Computed values

wurtzite AlSb(11-20) surface, thickness t = 4.4 Å
functional: PBE
VBM depth below vacuum: 5.31 eV
measured: AlSb (phase not stated): ionisation energy 5.22 eV (photothreshold)

θ-Al2Cu (#140)
functional: PBEsol
lattice constant a: 5.996 Å
c lattice constant: 4.833 Å
calculated density: 4.492 g/cm3
average nearest-neighbor distance ⟨dNN⟩: 2.511 Å
closest atom–atom distance: 2.416 Å
measured: a = 6.06 Å (C16), density 4.42 g/cm³ (khatyrkite, calculated from X-ray cell, natural crystal with minor Zn)

HfWN2(11-20) surface (#187), thickness t = 7.3 Å
functional: PET-OMat-S (machine-learned potential)
surface energy σ: 1.98 J/m2

PbCdTe2(11-20) surface (#166), thickness t = 4.5 Å
functional: RPBE
VBM depth below vacuum: 4.74 eV

Hf4CN3 (Pm-3m), P substituting for C, 25% P
functional: r2SCAN
remark: doubtful: the k-mesh, or the interpolation on it, may be too coarse
DOS near EF (about ±0.4 eV): 0.285 states/eV per atom

Ge5SiN8 (#6), gallium-for-germanium substitution (site 1 of 5), 1-in-10 replacement
functional: WC
remark: doubtful
total spin moment ms of the cell: 0.013 μ_B
maximum local spin moment: 0.074 μ_B

thortveitite-type Mg2P2O7(110) surface, thickness t = 10.0 Å
functional: PBEsol
surface energy σ: 0.51 J/m2

2H-SnS2 (#164), 2D slab, 3 monolayers
functional: r2SCAN+D3(BJ)-ATM
VBM depth below vacuum: 7.08 eV
measured: SnS2 (P-3m1): ionisation energy 6.44 eV (single crystal, 300 K, slight surface contamination, possible band bending, XPS)

ZrTa2C3(001) surface (#71), thickness t = 9.6 Å
functional: vdW-DF-cx
DOS near EF (about ±0.2 eV): 0.373 states/eV per atom

LaNbO4 (I41/a), neutral La vacancy, 24-atom cell, from the pure elements
functional: SCAN
remark: doubtful: it includes the strain energy of another functional's geometry
defect formation energy: 16.11 eV

HfSnO4 (#65), neutral oxygen-site vacancy (next to 1 Hf and 2 Sn), 24-atom cell, μi = μi(pure element)
functional: revPBE
remark: doubtful: it includes the strain energy of another functional's geometry
defect formation energy: 3.99 eV

ErP (Fm-3m)
functional: r2SCAN
remark: not the ground state
DOS near EF (about ±0.2 eV): 2.506 states/eV per atom
mean Fermi velocity ⟨vF⟩: 0.419 10⁵ m/s
DOS spin polarization near EF: -96.29 %
maximum local spin moment: 2.915 μ_B
measured: ordered moment 5.7 μB (for Er)